DFT results

| Compound | Symmetry | System | Theory | Remark | Result |
|---|---|---|---|---|---|
| BCa₃N₃ | #123 | native B interstitial (Bᵢ), under the most favorable growth conditions for the defect | r²SCAN with HSE06 band edges | further charges may be stable | defect formation energy at the valence band maximum (q = +3) -1.43 eV; defect formation energy at the valence band maximum (q = +2) -0.28 eV |
| IrNi₅Ti₆ | #12 | Ir-193 Moessbauer spectrometry | DFT (r2SCAN) | - | Ir quadrupole splitting -1.90 mm/s; main component Vzz of the EFG tensor at Ir -12.2 ×10²¹ V/m²; ηQ(Ir) 0.19 |
| alpha-B₆O | - | N substituting for O (N_O), under the most favorable growth conditions for the defect | r²SCAN with HSE06 band edges | further charges may be stable | defect formation energy at the valence band maximum (q = 0) 0.23 eV |
| cubic BaF2 | Fm-3m | interstitial Li | r²SCAN with HSE06 band edges | further charges may be stable | zero-phonon line for hole capture in charge state 0 7.76 eV |
| brannerite-type O₆V₂Zn | - | Ni substituting for Zn (Ni_Zn) | r²SCAN with HSE06 band edges | - | Ec − ε(1-/0) 0.48 eV |
| BaO₄Se | #14 | at a temperature of 300 K | DFT (r2SCAN) | - | lattice contribution to the thermal conductivity parallel to a 1.8 W/mK; κph ∥ b 1.3 W/mK; κL,c 1.6 W/mK |
| Fe₃Pt | #139 | - | r²SCAN+SOC | - | MCA constant -0.20 MJ/m³; magnetic anisotropy ΔE -0.022 meV per magnetic atom |
| CaIrSn | #129 | Ir-193 Moessbauer spectrometry | DFT (r2SCAN) | - | Ir quadrupole splitting 0.16 mm/s; main component Vzz of the EFG tensor at Ir 1.04 ×10²¹ V/m²; ηQ(Ir) 0.00 |
| CeLi₂P₂ | #164 | - | HSE06+SOC | The electrons are so heavy that they may hop rather than move in bands, which the calculation assumes | undoped thermopower at 900 K with ∇T along a 725 μV/K; Seebeck tensor component Scc at 900 K without doping 844 μV/K |
| BaO₂Zn | #152 | Li substituting for Zn (Li_Zn), under the most favorable growth conditions for the defect | r²SCAN with HSE06 band edges | - | formation energy (EF = Eg/2) 0.00 eV |
| silica(110) [I4̄2d]/hexagonal cadmium selenide (112̄0) stack | - | - | r²SCAN+rVV10 with HSE06 band edges | - | VBO (SiO₂ relative to CdSe) -3.95 eV; CBO (SiO₂ relative to CdSe) 2.42 eV |
| NbAuAl | P-6m2 | - | DFT (r2SCAN) | - | abs(CQ) for Au 155 MHz; position of the highest-frequency peak in the gold NQR spectrum 77.7 MHz |
| Cl₆NaRuTl₂ | #225 | - | r²SCAN+rVV10 | - | average partial charge on sodium by Bader partitioning 0.88 e; average partial charge on thallium by Bader partitioning 0.80 e; average partial charge on ruthenium by Bader partitioning 1.24 e; average partial charge on chlorine by Bader partitioning -0.62 e |
| TbCrO4 | I4122 | - | r²SCAN+U | - | Tb RMS displacement per axis at 0 K 0.031 Å; Cr RMS displacement per axis at 0 K 0.037 Å; O RMS displacement per axis at 0 K 0.061 Å |
| amorphous Sb35Te65 | - | - | r²SCAN+rVV10 | a learned potential made the glass; the Young's modulus and mean coordination missed their lab checks | bond length averaged over all bonds 2.892 Å |
| Rh₂SiV | #139 | - | r²SCAN+SOC | - | MCA constant -0.064 MJ/m³; magnetic anisotropy ΔE -0.021 meV per magnetic atom |